Relaxed structures from a DFT study of As on Ga's site at the Ga core of the 90° Shockley partial in GaP (F-43m)

They can include metastable forms and reference structures, such as a clean host or a free molecule. Learned potentials proposed many of the starting structures, and made any amorphous part.

The defect in the dipole's cell (AsGa287P288, charge -2), relaxed in r2SCAN:
576
Lattice="18.8726 -18.9398 0.0166 21.1277 18.9398 -0.0294 0 0 15.4207" pbc="T T T"
P 15.075 -13.007 0.021
Ga 17.305 -12.218 0.019
P 10.561 -9.859 0.028
P 17.273 -9.849 0.017
Ga 19.505 -9.072 0.011
P 19.535 -6.707 0.015
Ga 28.32 -6.027 0.016
Ga 8.253 -5.886 0.018
Ga 15.081 -5.87 0.009
Ga 21.766 -5.923 0.006
P 28.358 -3.709 0.004
P 21.886 -3.559 0.006
P 34.788 -3.583 0.042
P 8.164 -3.533 0.018
Ga 3.646 -2.764 0.021
Ga 17.481 -2.742 0.011
P 3.361 -0.401 0.01
P 17.865 -0.398 0.034
P 36.678 -0.404 -0.003
Ga 20.09 0.401 0.006
P 34.077 2.721 0.021
P 20.366 2.759 0.01
P 13.844 2.891 0.006
Ga 16.034 3.617 0.015
Ga 22.608 3.55 0.001
Ga 36.295 3.56 0.005
P 29.451 5.838 0.027
P 22.702 5.914 0.003
P 16.094 5.963 0.014
Ga 11.685 6.727 -0.005
Ga 18.297 6.735 0.005
Ga 24.944 6.687 0.003
Ga 31.689 6.681 0.013
P 11.668 9.059 -0.007
P 18.3 9.088 0.008
P 24.961 9.056 0.002
Ga 13.874 9.844 0.029
Ga 27.196 9.849 0.012
Ga 20.51 9.874 0
P 20.458 12.233 -0.001
P 27.157 12.218 0
Ga 16.018 13.008 0.016
Ga 22.672 13.019 -0.006
P 22.559 15.38 -0.013
Ga 18.089 16.178 0
Ga 30.528 -2.863 0.121
P 30.194 -0.597 0.108
Ga 34.403 0.34 0.086
Ga 7.611 0.362 0.072
Ga 29.453 3.429 0.063
P 13.832 12.187 0.06
Ga 13.383 0.577 0.235
Ga 11.155 0.534 1.373
P 11.772 -3.437 1.815
P 10.601 2.804 1.85
Ga 8.398 6.699 1.845
P 16.332 -16.166 1.948
Ga 18.546 -15.373 1.941
P 18.436 -13.01 1.941
P 25.06 -13 1.901
Ga 13.917 -12.239 1.95
Ga 20.654 -12.233 1.93
P 20.611 -9.871 1.935
P 27.233 -9.894 1.899
P 13.906 -9.845 1.938
Ga 16.15 -9.053 1.946
Ga 22.828 -9.09 1.925
Ga 29.445 -9.13 1.932
P 29.428 -6.804 1.929
P 16.18 -6.677 1.949
P 22.844 -6.732 1.932
P 9.446 -6.635 1.941
Ga 25.059 -5.955 1.923
Ga 18.432 -5.908 1.944
Ga 11.706 -5.812 1.892
P 25.143 -3.598 1.922
Ga 20.81 -2.754 1.933
Ga 27.355 -2.826 1.913
Ga 14.115 -2.682 1.927
P 27.666 -0.479 1.906
P 21.145 -0.402 1.933
Ga 23.413 0.386 1.868
Ga 37.775 0.406 1.902
P 23.719 2.743 1.918
P 4.088 2.754 1.913
P 17.064 2.766 1.943
Ga 26.01 3.494 1.911
Ga 6.264 3.596 1.873
Ga 19.278 3.558 1.936
Ga 12.749 3.673 1.91
P 32.809 5.837 1.935
P 19.374 5.921 1.933
P 26.072 5.877 1.923
P 12.783 6.001 1.931
Ga 14.994 6.735 1.937
Ga 21.596 6.712 1.929
P 28.341 9.05 1.938
P 14.986 9.076 1.946
P 21.617 9.076 1.928
Ga 17.187 9.867 1.933
Ga 23.843 9.865 1.926
P 17.137 12.218 1.933
P 23.804 12.231 1.924
Ga 19.335 13.016 1.925
Ga 26.031 13.035 1.927
P 19.222 15.371 1.916
Ga 21.413 16.171 1.909
P 21.139 18.535 1.884
Ga 9.441 -9.031 1.958
Ga 31.603 -5.958 2.006
P 4.811 -3.541 1.954
P 18.554 -3.543 1.951
Ga 7.044 -2.693 1.971
Ga 33.72 -2.707 1.971
P 14.638 -0.367 2.008
P 33.238 -0.427 1.956
Ga 4.417 0.392 1.977
Ga 16.837 0.401 1.972
P 30.54 2.62 2.034
Ga 32.867 3.42 1.959
Ga 28.331 6.651 1.957
P 31.566 -3.616 2.074
P 6.671 -0.347 2.079
Ga 29.985 0.284 2.218
P 11.37 -0.366 3.575
Ga 34.479 0.366 3.724
Ga 23.963 -12.241 3.845
Ga 26.126 -9.131 3.833
P 26.117 -6.791 3.845
Ga 28.332 -6.082 3.85
P 28.326 -3.77 3.828
Ga 24.104 -2.783 3.847
Ga 10.759 -2.648 3.788
P 24.364 -0.425 3.847
P 36.738 -0.399 3.841
Ga 1.054 0.399 3.848
Ga 26.573 0.356 3.753
P 13.768 2.77 3.831
P 7.3 2.884 3.822
Ga 22.608 3.547 3.844
Ga 36.313 3.57 3.845
Ga 9.494 3.663 3.758
P 9.483 5.996 3.789
Ga 24.951 6.701 3.844
P 24.98 9.079 3.848
P 27.216 12.281 3.846
Ga 22.658 13.005 3.847
P 22.537 15.364 3.84
Ga 18.121 16.179 3.846
P 19.656 -16.174 3.87
Ga 21.863 -15.383 3.86
P 15.084 -13 3.874
P 21.757 -13.026 3.859
Ga 17.313 -12.214 3.869
P 10.561 -9.87 3.879
P 23.915 -9.891 3.852
P 17.276 -9.846 3.872
Ga 19.509 -9.072 3.865
Ga 12.792 -9.021 3.868
P 19.534 -6.709 3.871
P 12.806 -6.63 3.853
Ga 15.07 -5.862 3.884
Ga 21.764 -5.928 3.861
Ga 8.332 -5.774 3.87
P 21.874 -3.567 3.864
P 34.827 -3.592 3.864
P 15.166 -3.491 3.9
P 8.352 -3.361 3.867
Ga 3.615 -2.774 3.864
Ga 17.458 -2.734 3.883
P 3.267 -0.417 3.852
P 17.811 -0.386 3.945
Ga 13.56 0.392 3.938
Ga 20.07 0.399 3.882
P 27.091 2.688 3.867
P 34.1 2.732 3.868
P 20.36 2.757 3.861
Ga 29.435 3.419 3.948
Ga 15.972 3.553 3.862
P 29.443 5.828 3.907
P 16.057 5.914 3.862
P 22.707 5.916 3.85
Ga 11.688 6.749 3.852
Ga 18.268 6.702 3.857
Ga 31.688 6.669 3.861
P 11.672 9.081 3.854
P 18.284 9.06 3.856
Ga 13.882 9.842 3.871
Ga 20.495 9.856 3.854
Ga 27.222 9.89 3.855
P 13.851 12.18 3.888
P 20.447 12.215 3.851
Ga 16.036 13.001 3.862
Ga 30.448 -2.905 4.033
Ga 7.73 0.569 4.032
P 29.914 -0.61 4.578
Ga 9.94 0.576 5.125
P 27.836 -0.608 5.488
Ga 27.357 -2.91 5.74
P 33.508 -0.436 5.705
P 10.533 2.817 5.663
Ga 8.383 6.735 5.73
P 16.324 -16.164 5.81
Ga 18.542 -15.371 5.802
P 18.433 -13.008 5.8
P 25.054 -12.992 5.789
Ga 13.952 -12.202 5.804
Ga 20.654 -12.231 5.792
P 20.613 -9.87 5.794
P 27.228 -9.864 5.77
P 13.922 -9.822 5.801
Ga 22.832 -9.091 5.785
Ga 29.441 -9.108 5.794
Ga 9.44 -9.036 5.802
Ga 16.163 -9.043 5.803
P 29.433 -6.775 5.797
P 16.189 -6.674 5.809
P 22.848 -6.734 5.788
P 9.443 -6.641 5.797
Ga 25.068 -5.974 5.777
Ga 31.637 -6.017 5.842
Ga 18.437 -5.907 5.801
Ga 11.696 -5.813 5.798
P 4.787 -3.566 5.781
P 25.141 -3.62 5.776
P 18.554 -3.545 5.809
P 11.746 -3.425 5.806
Ga 20.807 -2.759 5.794
Ga 33.744 -2.802 5.785
Ga 7.004 -2.707 5.762
P 6.465 -0.391 5.777
P 21.118 -0.404 5.812
Ga 4.281 0.391 5.791
Ga 23.352 0.405 5.778
Ga 37.788 0.413 5.761
P 4.076 2.762 5.777
P 17.033 2.759 5.798
P 23.693 2.757 5.779
Ga 19.263 3.546 5.786
Ga 25.966 3.537 5.76
Ga 32.954 3.535 5.803
Ga 6.257 3.601 5.773
Ga 12.733 3.575 5.755
P 12.764 5.931 5.766
P 19.364 5.912 5.785
P 26.055 5.906 5.78
P 32.855 5.909 5.79
Ga 14.97 6.707 5.786
Ga 21.59 6.7 5.777
Ga 28.313 6.68 5.803
P 14.976 9.057 5.795
P 21.611 9.065 5.78
P 28.334 9.067 5.788
Ga 17.183 9.842 5.783
Ga 23.839 9.85 5.776
P 17.141 12.192 5.779
P 23.795 12.215 5.772
Ga 19.336 13.005 5.78
Ga 26.02 13.015 5.765
P 19.226 15.363 5.774
Ga 21.415 16.169 5.77
P 21.146 18.537 5.764
P 31.609 -3.681 5.898
Ga 14.066 -2.667 5.852
Ga 16.669 0.407 5.873
P 30.717 2.686 5.899
P 14.369 -0.318 6.012
Ga 31.338 0.382 6.162
P 9.757 -0.366 7.314
Ga 26.847 0.373 7.536
Ga 10.377 -2.648 7.627
P 24.534 -0.417 7.622
Ga 34.541 0.364 7.623
Ga 9.512 3.631 7.598
P 19.661 -16.174 7.732
Ga 21.866 -15.381 7.724
P 15.08 -13.003 7.736
P 21.764 -13.019 7.721
Ga 17.311 -12.215 7.731
Ga 23.968 -12.217 7.718
P 10.56 -9.858 7.735
P 23.933 -9.863 7.717
P 17.277 -9.847 7.73
Ga 19.51 -9.07 7.723
Ga 26.147 -9.087 7.705
Ga 12.792 -9.022 7.734
P 19.54 -6.706 7.727
P 26.162 -6.732 7.711
P 12.815 -6.632 7.729
Ga 28.378 -5.964 7.719
Ga 8.254 -5.89 7.72
Ga 15.077 -5.868 7.744
Ga 21.773 -5.923 7.717
P 21.892 -3.558 7.715
P 28.44 -3.601 7.708
P 34.827 -3.633 7.71
P 8.158 -3.531 7.703
Ga 3.629 -2.777 7.715
Ga 24.127 -2.766 7.695
Ga 17.464 -2.742 7.743
P 3.283 -0.419 7.745
P 36.757 -0.414 7.699
Ga 1.06 0.399 7.736
Ga 7.559 0.369 7.676
Ga 20.037 0.403 7.726
P 27.126 2.722 7.66
P 34.096 2.716 7.732
P 7.357 2.756 7.674
P 20.352 2.758 7.713
P 13.806 2.863 7.715
Ga 16.006 3.598 7.725
Ga 22.596 3.553 7.705
Ga 36.317 3.569 7.717
P 16.075 5.947 7.716
P 22.694 5.915 7.71
P 29.443 5.857 7.73
P 9.476 5.968 7.651
Ga 11.685 6.727 7.681
Ga 18.283 6.72 7.713
Ga 24.937 6.69 7.71
Ga 31.688 6.684 7.713
P 11.673 9.06 7.692
P 18.291 9.075 7.715
P 24.957 9.058 7.709
Ga 13.881 9.829 7.725
Ga 27.193 9.849 7.715
Ga 20.503 9.86 7.709
P 20.452 12.219 7.708
P 27.155 12.219 7.7
Ga 16.045 12.963 7.706
Ga 22.665 13.005 7.701
P 22.546 15.365 7.696
Ga 18.119 16.156 7.704
P 15.18 -3.5 7.766
P 17.79 -0.391 7.77
Ga 29.44 3.462 7.764
P 13.849 12.169 7.758
Ga 30.665 -2.89 7.888
Ga 13.329 0.572 8.032
P 31.275 -0.601 8.405
Ga 11.035 0.582 9.028
P 33.31 -0.59 9.396
P 27.676 -0.466 9.526
P 10.615 2.869 9.502
P 25.069 -13.031 9.634
Ga 20.656 -12.229 9.648
P 20.617 -9.868 9.648
P 27.228 -9.888 9.63
Ga 22.835 -9.082 9.644
Ga 29.442 -9.139 9.633
P 29.426 -6.81 9.637
P 22.857 -6.724 9.643
P 9.435 -6.639 9.648
Ga 25.075 -5.947 9.635
Ga 11.675 -5.747 9.625
P 25.162 -3.586 9.625
P 11.682 -3.325 9.582
Ga 6.99 -2.76 9.646
Ga 20.815 -2.753 9.641
Ga 27.379 -2.826 9.627
P 21.152 -0.4 9.624
Ga 23.423 0.394 9.569
Ga 37.765 0.411 9.638
P 23.715 2.749 9.62
P 4.1 2.751 9.632
P 17.067 2.774 9.65
Ga 32.844 3.426 9.648
Ga 26.002 3.501 9.623
Ga 6.295 3.551 9.607
Ga 19.282 3.559 9.642
Ga 12.774 3.716 9.616
P 32.8 5.839 9.638
P 19.372 5.924 9.643
P 26.067 5.881 9.63
P 12.786 6.032 9.627
Ga 8.391 6.71 9.592
Ga 15.005 6.745 9.643
Ga 21.594 6.708 9.639
P 21.611 9.071 9.64
P 28.335 9.056 9.644
Ga 17.195 9.866 9.645
Ga 23.836 9.852 9.637
P 17.141 12.216 9.649
P 23.789 12.216 9.633
Ga 19.34 13.01 9.639
Ga 26.014 13.005 9.63
P 19.225 15.366 9.635
Ga 21.417 16.167 9.626
P 21.122 18.532 9.631
P 16.337 -16.166 9.665
Ga 18.552 -15.371 9.661
P 18.437 -13.01 9.655
Ga 13.914 -12.243 9.663
P 13.904 -9.848 9.66
Ga 16.151 -9.057 9.66
Ga 9.441 -9.033 9.662
P 16.185 -6.682 9.669
Ga 31.625 -6.057 9.73
Ga 18.436 -5.91 9.656
P 4.77 -3.575 9.651
P 18.562 -3.545 9.663
Ga 33.745 -2.91 9.651
Ga 14.062 -2.644 9.684
P 6.62 -0.41 9.662
Ga 4.38 0.386 9.654
Ga 16.768 0.412 9.727
P 30.494 2.651 9.742
Ga 28.322 6.664 9.663
P 14.992 9.081 9.652
P 31.585 -3.728 9.836
P 14.528 -0.319 9.829
Ga 29.839 0.351 9.988
P 10.049 -0.266 11.136
Ga 9.558 3.604 11.443
P 28.324 -3.772 11.543
Ga 10.448 -2.617 11.513
P 24.4 -0.419 11.534
P 36.607 -0.409 11.501
Ga 26.628 0.343 11.459
Ga 7.761 0.415 11.541
Ga 34.308 0.38 11.503
P 7.395 2.766 11.534
P 13.879 2.953 11.543
P 9.499 5.947 11.515
P 19.665 -16.179 11.586
Ga 21.873 -15.391 11.577
P 15.072 -13.017 11.584
P 21.759 -13.033 11.573
Ga 23.968 -12.255 11.564
Ga 17.305 -12.226 11.58
P 10.559 -9.86 11.588
P 17.276 -9.858 11.581
P 23.917 -9.9 11.567
Ga 19.507 -9.077 11.575
Ga 26.125 -9.131 11.56
Ga 12.783 -8.998 11.577
P 26.115 -6.79 11.563
P 19.54 -6.714 11.577
P 12.794 -6.593 11.563
Ga 28.332 -6.088 11.564
Ga 8.276 -5.869 11.581
Ga 15.068 -5.852 11.593
Ga 21.768 -5.924 11.567
P 21.885 -3.563 11.565
P 34.817 -3.601 11.61
P 8.206 -3.497 11.57
P 15.164 -3.483 11.608
Ga 3.62 -2.781 11.582
Ga 24.115 -2.775 11.553
Ga 17.464 -2.731 11.589
P 3.305 -0.42 11.575
P 17.844 -0.386 11.636
Ga 1.071 0.396 11.578
Ga 20.096 0.401 11.578
P 27.093 2.692 11.571
P 34.059 2.737 11.561
P 20.368 2.76 11.568
Ga 22.614 3.542 11.558
Ga 16.071 3.648 11.574
Ga 36.302 3.553 11.551
P 22.706 5.91 11.562
P 29.434 5.858 11.614
P 16.101 5.988 11.576
Ga 18.304 6.746 11.573
Ga 24.948 6.685 11.562
Ga 31.686 6.678 11.572
Ga 11.69 6.753 11.555
P 11.668 9.081 11.56
P 18.3 9.096 11.576
P 24.967 9.059 11.562
Ga 13.889 9.815 11.59
Ga 20.509 9.873 11.57
Ga 27.203 9.857 11.57
P 13.859 12.145 11.624
P 20.451 12.23 11.57
P 27.171 12.233 11.558
Ga 16.035 12.984 11.584
Ga 22.664 13.01 11.562
P 22.539 15.368 11.557
Ga 18.107 16.173 11.557
Ga 30.448 -2.914 11.749
Ga 13.512 0.66 11.733
Ga 29.418 3.466 11.668
P 29.897 -0.607 12.179
As 11.313 0.502 12.926
P 27.843 -0.615 13.219
P 10.691 2.771 13.313
Ga 8.399 6.697 13.45
P 16.305 -16.172 13.514
Ga 18.531 -15.384 13.509
P 18.424 -13.02 13.509
P 25.074 -13.038 13.485
Ga 13.949 -12.202 13.512
Ga 20.645 -12.24 13.5
P 20.606 -9.877 13.502
P 27.229 -9.898 13.485
P 13.922 -9.823 13.497
Ga 22.822 -9.092 13.49
Ga 29.436 -9.124 13.507
Ga 9.444 -9.033 13.52
Ga 16.164 -9.047 13.507
P 29.415 -6.796 13.513
P 16.196 -6.68 13.505
P 22.839 -6.735 13.495
P 9.439 -6.636 13.51
Ga 25.056 -5.969 13.489
Ga 18.443 -5.909 13.504
Ga 11.676 -5.729 13.486
P 4.781 -3.57 13.506
P 25.128 -3.614 13.485
P 18.57 -3.549 13.504
P 11.683 -3.304 13.48
Ga 27.349 -2.921 13.469
Ga 20.821 -2.756 13.497
Ga 33.694 -2.803 13.529
Ga 7.002 -2.747 13.502
Ga 14.056 -2.609 13.527
P 6.654 -0.396 13.472
P 21.155 -0.405 13.503
P 33.432 -0.443 13.484
Ga 4.412 0.382 13.475
Ga 23.393 0.397 13.488
Ga 37.694 0.399 13.466
P 4.109 2.746 13.478
P 17.07 2.78 13.51
P 23.703 2.752 13.492
Ga 6.305 3.543 13.473
Ga 25.979 3.52 13.487
Ga 32.926 3.543 13.524
Ga 19.29 3.557 13.501
Ga 12.833 3.693 13.478
P 19.38 5.924 13.498
P 26.061 5.894 13.495
P 32.851 5.916 13.498
P 12.789 6.013 13.487
Ga 15.007 6.744 13.51
Ga 21.602 6.705 13.493
Ga 28.315 6.68 13.531
P 14.99 9.082 13.523
P 21.617 9.07 13.494
P 28.334 9.067 13.505
Ga 17.192 9.872 13.505
Ga 23.843 9.85 13.492
P 17.138 12.222 13.514
P 23.795 12.216 13.487
Ga 19.334 13.025 13.496
Ga 26.02 13.008 13.488
P 19.216 15.384 13.493
Ga 21.412 16.178 13.484
P 21.102 18.54 13.461
Ga 31.617 -6.029 13.557
P 31.57 -3.702 13.617
Ga 16.749 0.42 13.568
P 30.701 2.707 13.575
P 14.488 -0.274 13.681
Ga 31.261 0.392 13.79
P 9.757 -0.384 15.257
Ga 26.896 0.333 15.288
Ga 9.571 3.502 15.318
P 9.507 5.881 15.343
P 19.66 -16.181 15.43
Ga 21.867 -15.396 15.421
P 21.759 -13.034 15.421
Ga 23.96 -12.235 15.401
P 23.915 -9.885 15.413
Ga 26.126 -9.117 15.407
Ga 12.793 -9.021 15.422
P 26.116 -6.776 15.418
P 12.818 -6.633 15.39
P 15.197 -3.506 15.417
Ga 24.119 -2.759 15.413
Ga 10.365 -2.617 15.41
P 24.537 -0.42 15.356
Ga 1.095 0.395 15.413
P 7.374 2.738 15.396
P 27.141 2.7 15.384
